Simulation summary

Crystal & Case & Theory & Remark & Reaction energy with each species adsorbed separately [eV] \\
\hline
reaction Ru(cymene)(chd)* + O* → Ru(cyclo[CH2CHCHCHCHCH])(cymene)* + OH* on Ru(0001) & chd: 1,3-cyclohexadiene, cymene: p-cymene & rev-vdW-DF2 & this method puts whole depositions too far uphill & -1.82 \\